CeCuOTe(100) in P4/nmm (t<sub>film</sub> = 8.1 Å) was studied in LDA, where its work function equals 2.8 eV.
Within PBEsol, a (11-20)-cut slab of LiYbPb (thickness of about 10 Å, with substitution of the outermost Li by Na) is found to have a calculated band gap of 0.0 eV.
A neutral Sn-site vacancy (V<sub>Sn</sub>) in Rh<sub>6</sub>In<sub>3</sub>B<sub>2</sub>Sn<sub>2</sub> in P-62m (26-atom host supercell) was studied in r²SCAN, where its density of states within about 0.4 eV of the Fermi level equals 0.441 states/eV per atom.
Sn substituting for As in Ga3PAsSb in P-4m2 (1 in 4) was studied in HSE06 (remark: doubtful: it includes the strain energy of another functional's geometry), where its substitution energy equals 1.7 eV.
tetragonal AuMgNNi2 in P4/mmm was studied in r²SCAN, where its density of states within about 0.4 eV of the Fermi level equals 0.614 states/eV per atom.
inverse Heusler Fe<sub>2</sub>NiGa was studied in PBEsol+DMFT, where its largest lasting moment of a d shell in the paramagnet equals 2.379 μB and its largest instantaneous moment of a d shell equals 2.643 μB.
The (10-10) surface of Hf2As in P-62m (18.7 Å film) was studied in HSE12, where its density of states within about 0.2 eV of the Fermi level equals 0.360 states/eV per atom.
A (001) film of Ta5Mo2 (about 14 Å thick ({310} on the underlying cubic axes)) was studied in PBEsol, where its density of states within about 0.2 eV of the Fermi level equals 0.853 states/eV per atom.
PdCuZnAl(110) in P4mm (t<sub>film</sub> = 10.7 Å) was studied in HSE06, where its work function equals 4.7 eV.
Li substituting for Ge in rutile GeO2 in P42/mnm (1 in 8) was studied in LDA (remark: doubtful: the moment doesn't fit the electron count, so bands are partly filled on this k-mesh), where its net spin moment of the cell equals 2.101 μB and its largest spin moment on one atom equals 0.191 μB.
Within PBEsol, Ni<sub>3</sub>In<sub>4</sub>(110) in C2/m (t<sub>film</sub> = 11.6 Å) is found to have a work function of 4.2 eV.
A Hf substitutional on Sr (Hf<sub>Sr</sub>) in SrRuRhP<sub>2</sub> in I-4m2 (1-in-5 replacement) was studied in r²SCAN (remark: doubtful: the cell's symmetry or starting geometry may have kept it from a lower structure), where its lattice constant a equals 4.014 Å, its lattice constant c equals 10.19 Å, its mean distance from the doped site to its 16 nearest neighbours equals 3.110 Å and its change in volume per atom equals -11.55 %.
Within r²SCAN, Zn<sub>4</sub>In<sub>4</sub>PO<sub>9</sub> in Cm (two solute atoms near each other) (remark: doubtful) is found to have an interaction energy of the pair (negative for attraction) of -1.153 eV.
Ag2In in I41/amd was studied in r²SCAN, where its lattice constant a equals 4.215 Å, its lattice constant c equals 25.57 Å, its density equals 9.668 g/cm³, its mean distance to the nearest neighbour equals 2.950 Å and its shortest distance between two atoms equals 2.936 Å.
chalcopyrite cadmium germanium diarsenide was studied in PBEsol, where its calculated gap between filled and empty levels equals 0.022 eV.
Within HSE06, Sc<sub>2</sub>WBiO<sub>8</sub> in Cmmm (remark: doubtful: it includes the strain energy of another functional's geometry) is found to have a formation energy of -2.4 eV/atom.
Within HSE06, Be<sub>2</sub>MgZnGe<sub>4</sub>N<sub>8</sub> in Pm is found to have a mean distance from Zn to its 4 nearest neighbours of 2.016 Å and a mean distance from Mg to its 4 nearest neighbours of 2.021 Å.
Within r²SCAN, a Ba substitutional on La (Ba<sub>La</sub>) in La<sub>2</sub>Ni<sub>2</sub>Au in Cmmm (25% Ba-doped) is found to have a density of states within about 0.4 eV of the Fermi level of 0.741 states/eV per atom.
A (11-20)-cut slab of Y<sub>2</sub>PtTe (thickness ≈ 10 Å, indices referred to the ordered cell, Ir substituted for the outermost Pt) was studied in PBEsol, where its mean distance to the nearest neighbour equals 2.804 Å, its height between the outermost atoms equals 8.642 Å and its distance from a replaced site to the nearest atom of the rest of the film equals 2.686 Å.
copper germanium sulphide(010) in Fdd2 (t<sub>film</sub> = 11.2 Å) was studied in r²SCAN, where its surface energy equals 0.5 J/m2.
Within HSE06+D3(BJ), a Cu substitutional on Pb (Cu<sub>Pb</sub>) in BaPb<sub>2</sub>C<sub>2</sub>O<sub>6</sub>F<sub>2</sub> in R-3m (1-in-8 replacement) is found to have a calculated gap between filled and empty levels of 3.119 eV, a net spin moment of the cell of 1 μB and a largest spin moment on one atom of 0.761 μB.
A Mo substitutional on Zr (Mo<sub>Zr</sub>) (7-fold site) in Zr<sub>5</sub>InPb<sub>3</sub> in P6<sub>3</sub>/mcm (1-in-20 replacement) was studied in r²SCAN, where its density of states within about 0.4 eV of the Fermi level equals 0.604 states/eV per atom.
Within PBEsol, a (100)-cut slab of TiFePt<sub>2</sub> (thickness ≈ 8 Å, indexed as {110} in the underlying tetragonal cell) (remark: doubtful) is found to have a calculated band gap of 0.0 eV.
Within r2SCAN+D3(BJ), K<sub>2</sub>SnSeTe in P2<sub>1</sub>/m (remark: doubtful: it includes the strain energy of another functional's geometry) is found to have a formation energy of -1.0 eV/atom.